Computed values

Crystal  System  Theory  Remark  Result
GaN(0001) with 75% of the surface Ga atoms bearing OH and 25% bearing H<sub>2</sub>O  MoF6 adsorbed, supercell area 1.05 nm², p<sub>gas</sub> = 10 Pa  transition-state theory on HSE06-D3(BJ)//r²SCAN+rVV10  not checked against measurements; includes a surface proton's move; the polar slab has an unscreened field; the slab has a lower form  common logarithm of the fraction of sites occupied by the intact molecule at equilibrium at 250 °C, disregarding reactions -0.1
clean Pt(111) surface  tricarbonyl(trimethylenemethane)ruthenium adsorbed on a full inhibitor layer of butanal (bound by butanal → C4H7O* + ½ H2; 5.4 per nm²), less one molecule per cell,, slab cell with a surface area of 1.67 nm²  r²SCAN+rVV10  not checked against measurements; the reference layer relaxed to a lower form  molecular E<sub>ads</sub>, negative for exothermic adsorption -0.52 eV
amorphous SiO<sub>2</sub> with 4.1×10¹⁴ OH/cm²  MoO2Cl2 adsorbed on a full inhibitor layer of octylphosphonic acid (bound by OctPO3H2 + OH* → PC8H18O3* + H2O; 4.1 per nm²), less one molecule per cell,, supercell area 1.45 nm², p<sub>gas</sub> = 10 Pa  transition-state theory on HSE06-D3(BJ)//r²SCAN+rVV10  not checked against measurements; one patch of a glass that a learned potential made; the reference layer relaxed to a lower form; the slab has a lower form; with estimated vibrations  common logarithm of the fraction of sites occupied by the intact molecule at equilibrium at 400 °C, disregarding reactions -9.8
amorphous HfO<sub>2</sub> with 6.7×10¹⁴ OH/cm²  reaction O-H* + InMe3 → O-InMe2* + CH4 (InMe3 = trimethylindium) at a full inhibitor layer of (dimethylamino)trimethylsilane (bound by SiMe3(NMe2) + H* → SiC3H9* + C2H7N; 2.5 per nm²), less one molecule per cell,, slab cell with a surface area of 1.19 nm²  r²SCAN+rVV10  not checked against measurements; one patch of a glass that a learned potential made  transition-state energy relative to the separated reactants -0.38 eV; transition-state energy relative to the adsorbed state 0.86 eV; transition-state destabilization by the inhibitor (positive if raised), inhibited minus uninhibited surface at their respective best sites 0.44 eV; ΔE<sub>rxn</sub> (separated reactants → adsorbed products) -1.08 eV; ΔE, separated reactants → separated products -2.03 eV
bare W(110)  reaction Hf(MeCp)2Me(OMe) → C14H19HfO* + H* (by C-H scission; Hf(MeCp)2Me(OMe) = methoxo(methyl)bis(methylcyclopentadienyl)hafnium) at a full inhibitor layer of aniline (bound by aniline → C6H6N* + ½ H2; 2.7 per nm²), 1.48 nm² cell, gas at 10 Pa  transition-state theory on r²SCAN+rVV10  not checked against measurements; assumes that the H is carried off; with estimated vibrations  log10 of the net turnover frequency in s⁻¹ at 150 °C, neglecting competing reactions -0.8; log10 of the net turnover frequency in s⁻¹ at 250 °C, neglecting competing reactions -1.5; log10 of the net turnover frequency in s⁻¹ at 350 °C, neglecting competing reactions -1.9
clean Ru(0001) surface  reaction Si(OH)(OtBu)3 → C12H27O4Si* + H* (by O-H scission; Si(OH)(OtBu)3 = tris(tert-butoxy)(hydroxy)silane) at a full inhibitor layer of aniline (bound by aniline → C6H6N* + ½ H2; 1.9 per nm²), less one molecule per cell,, slab cell with a surface area of 1.57 nm²  rev-vdW-DF2//r²SCAN+rVV10  not checked against measurements; other bonds change too  ΔE<sub>rxn</sub> (separated reactants → adsorbed products) -1.79 eV
hydroxylated monoclinic ZrO2(-111), with 4.5 bridging OH per nm²  reaction Zr(NMe2)4 → Zr(NMe2)3* + NMe2* (Zr(NMe2)4 = tetrakis(dimethylamido)zirconium) at a full inhibitor layer of butanethiol (bound by BuSH + OH* → C4H9S* + H2O; 3.0 per nm²), less one molecule per cell,, 1.33 nm² cell  optB88-vdW//r²SCAN+rVV10  not checked against measurements; in the adsorbed product the ligand only bridges to the surface  ΔE<sub>rxn</sub> (separated reactants → adsorbed products) -1.98 eV
native oxide of Co metal (wurtzite CoO(0001) model, 5.7 bridging OH groups per nm²)  reaction O-[C6H11]* + HfCl4 → O-HfCl3* + [C6H11]Cl* at a full inhibitor layer of 3-hexyne (bound by hexyne + H* → C6H11*; 2.8 per nm²), less one molecule per cell,, supercell area 1.40 nm², p<sub>gas</sub> = 10 Pa  transition-state theory on optB88-vdW//r²SCAN+rVV10  not checked against measurements; an unconfirmed saddle; other bonds change too; the product can fall back, so it assumes a further step that takes 1 s; this method nearly closes the oxide's gap; with estimated vibrations  log10 of the net turnover frequency in s⁻¹ at 150 °C, neglecting competing reactions -20.8; log10 of the net turnover frequency in s⁻¹ at 250 °C, neglecting competing reactions -14.4; log10 of the net turnover frequency in s⁻¹ at 350 °C, neglecting competing reactions -11.0
pristine (100) surface of TiN  (dimethylamino)dimethyl(octyl)silane adsorbed, slab cell with a surface area of 1.78 nm²  r²SCAN+rVV10  crowded by its periodic images  Δμ per cell on adsorption (positive for positive end outward) 0.52 e Å; change in work function upon adsorption -0.54 eV; vibrational zero-point term in the adsorption energy 0.03 eV; harmonic adsorption entropy at 250 °C and 1 bar -259 J/(mol K)
clean Cu(110) surface  reaction Ru(EtCp)2 → C14H17Ru* + H* (by C-H scission; Ru(EtCp)2 = bis(ethylcyclopentadienyl)ruthenium) at a full inhibitor layer of (dimethylamino)trimethylsilane (bound by SiMe3(NMe2) → SiC5H14N* + ½ H2; 1.9 per nm²), slab cell with a surface area of 1.08 nm²  r²SCAN+rVV10  -  C–H distance of the forming or breaking bond in the activated complex 1.85 Å; H–Cu distance of the forming or breaking bond in the activated complex 1.56 Å; C–Cu distance of the forming or breaking bond in the activated complex 2.16 Å
Si<sub>0.5</sub>Ge<sub>0.5</sub>(100) surface with each dimer's Si bearing OH and its Ge bearing H, on alternate sides of the dimer row  reaction Ge-H* + MoOCl4 → Ge-(MoOCl4·H)*, slab cell with a surface area of 1.22 nm²  rev-vdW-DF2//r²SCAN+rVV10  r2SCAN+rVV10 missed its lab check on barriers; one random arrangement of the alloy  transition-state energy relative to the separated reactants -0.43 eV
Si(100)-(2×1), with one NH2 and one H on each dimer, and every NH2 on the same side of the row  reaction Si-H* + Ru(EtCp)2 → Si-Ru(EtCp)* + EtCpH (Ru(EtCp)2 = bis(ethylcyclopentadienyl)ruthenium) at a full inhibitor layer of butanethiol (bound by BuSH + NH2* → C4H9S* + NH3; 3.4 per nm²), less one molecule per cell,, 1.18 nm² cell, gas at 10 Pa  transition-state theory on HSE06-D3(BJ)//r²SCAN+rVV10  not checked against measurements; a spectator ligand has slipped on or left its metal; an unconfirmed saddle; crowded by its periodic images; with estimated vibrations  Arrhenius parameter E<sub>a</sub> for the rate constant from the adsorbed state at 250 °C 2.58 eV; log10 of the surface reaction rate constant relative to the adsorbed state, k in s⁻¹, T = 250 °C -13.8
bare Mo(110)  Mo(CO)6 adsorbed on a full inhibitor layer of N,N-dimethylaniline (bound by PhNMe2 → C8H10N* + ½ H2; 2.0 per nm²), 1.54 nm² cell, gas at 10 Pa  transition-state theory on rev-vdW-DF2//r²SCAN+rVV10  not checked against measurements; with estimated vibrations  common logarithm of the fraction of sites occupied by the intact molecule at equilibrium at 250 °C, disregarding reactions -8.6
amorphous MoO3 with 4.1 OH per nm² (a model of molybdenum's native oxide), carrying the product of Ru(dmbd)(CO)3 → Ru(dmbd)(CO)2* + CO  reaction Ru(dmbd)(CO)2* + H2 → RuH(CO)2(dmbd·H)*, slab cell with a surface area of 1.46 nm²  rev-vdW-DF2//r²SCAN+rVV10  not checked against measurements; one patch of a glass that a learned potential made; the precursor's own reaction is doubtful  ΔE<sub>rxn</sub> (separated reactants → adsorbed products) -0.33 eV
amorphous WO3 with 4.1 OH per nm² (a model of tungsten's native oxide)  reaction O-H* + Ru(tmm)(CO)3 → O-Ru(CO)3(tmm·H)* (Ru(tmm)(CO)3 = tricarbonyl(trimethylenemethane)ruthenium) at a full inhibitor layer of 3-hexyne (bound by hexyne + H* → C6H11*; 2.7 per nm²), less one molecule per cell,, 1.46 nm² cell  optB88-vdW//r²SCAN+rVV10  not checked against measurements; one patch of a glass that a learned potential made  transition-state energy relative to the separated reactants 0.45 eV; transition-state energy relative to the adsorbed state 1.35 eV; transition-state destabilization by the inhibitor (positive if raised), inhibited minus uninhibited surface at their respective best sites 0.33 eV; ΔE<sub>rxn</sub> (separated reactants → adsorbed products) -0.34 eV
β-Si3N4(0001) with 6.0 Si-H and 6.0 NH per nm²  MoF6 adsorbed, 1.50 nm² cell, gas at 10 Pa  transition-state theory on rev-vdW-DF2//r²SCAN+rVV10  not checked against measurements; includes a rearrangement of the surface; the adsorbed molecule has a nearly broken bond  common logarithm of the fraction of sites occupied by the intact molecule at equilibrium at 250 °C, disregarding reactions -1.7
bare Mo(110) versus GaN(0001), with OH on three in four of the top Ga atoms and H2O on the rest  initial uptake of Mo(CO)6 with no inhibitor, precursor at 10 Pa  transition-state theory on rev-vdW-DF2//r²SCAN+rVV10 (no better than guessing on published processes)  this method missed its lab check on sticking probabilities; first steps on ideal surfaces, not a film's selectivity; the slab has a lower form; this approach missed its lab check on selectivity; uptake on Mo(110) may be too high  orders of magnitude by which uptake on Mo(110) is faster than on GaN at 150 °C 18.3; orders of magnitude by which uptake on Mo(110) is faster than on GaN at 250 °C 15.5; orders of magnitude by which uptake on Mo(110) is faster than on GaN at 350 °C 13.6
rutile SnO<sub>2</sub>(110) bearing 4.7 on-top (terminal) OH and 4.7 bridging OH per square nanometre  reaction O-H* + MoF6 → O-MoF5* + HF, supercell area 1.29 nm², p<sub>gas</sub> = 10 Pa  transition-state theory on ωB97M-V//r²SCAN+rVV10  r2SCAN+rVV10 missed its lab check on sticking probabilities; a lower path may exist; a proton moves first, over the path's highest saddle; includes a surface proton's move; other bonds change too; sensitive to the slab's thickness  log10 of the net turnover frequency in s⁻¹ at 150 °C, neglecting competing reactions 3.8; log10 of the net turnover frequency in s⁻¹ at 250 °C, neglecting competing reactions 3.1; log10 of the net turnover frequency in s⁻¹ at 350 °C, neglecting competing reactions 2.5; log10 of the net turnover frequency in s⁻¹ at 450 °C, neglecting competing reactions 2.1
unpassivated (111)-oriented CoSi<sub>2</sub> with a terminal Si-Co-Si trilayer  reaction MoCl5 → MoCl4* + Cl*, slab cell with a surface area of 1.10 nm²  r²SCAN+rVV10  -  transition-state Bader charge of the reacting Si atom 0.92 e; transition-state Bader charge of the reacting Mo atom 1.32 e; transition-state Bader charge of the reacting Cl atom -0.67 e
(0001)-oriented hexagonal La<sub>2</sub>O<sub>3</sub> with a hydroxyl-terminated surface carrying 10.0 OH sites per nm²  reaction Ru(EtCp)2 → Ru(EtCp)* + EtCp* (Ru(EtCp)2 = bis(ethylcyclopentadienyl)ruthenium), slab cell with a surface area of 1.20 nm²  optB88-vdW//r²SCAN+rVV10  not checked against measurements; the slab has a lower form; the surface has many forms, and lower ones may exist  E(adsorbed products) − E(separated reactants), with the surface annealed 1.00 eV